Computed values

With GGA-PBEsol, we obtain for wurtzite AlN with In on 4.17% of the cation sites and La on 4.17% of the cation sites (stress-free, one quasi-random Al44In2La2N48 cell, lowest unconstrained path found for polarization reversal in 48 formula units) (remark: not checked against measurements) a polarization switching barrier of 79.6 meV per formula unit.
With r²SCAN, we obtain for HfO2 (polar orthorhombic Pca2₁) doped with Y on 6.25% of the cation sublattice and charge-balanced by vacancies on 1.56% of O sites ((001) film at -1% biaxial strain, one quasi-random Hf30Y2O63 cell, uniform polarization reversal with the polar and spacer layers swapping roles) (remark: not checked against measurements) a polarization switching barrier of 68.5 meV per formula unit, an energy of the switched state referenced to the as-built state, dopants staying on the same sites of 19.8 meV per formula unit and a spontaneous polarisation along c, taken as half the switched charge of 50.4 μC/cm2.
Calculations on Mg,Ta-codoped polar orthorhombic ZrO2 (Pca2₁) with 3.12% Mg and 6.25% Ta on the cation sites (stress-free, one quasi-random Zr29Ta2MgO64 cell, uniform polarization reversal through the tetragonal structure) with LDA (remark: not checked against measurements) yield a polarization switching barrier of 37.2 meV per formula unit, an energy of the switched state referenced to the as-built state, dopants staying on the same sites of -0.8 meV per formula unit and a spontaneous polarisation along c, taken as half the switched charge of 56.5 μC/cm2.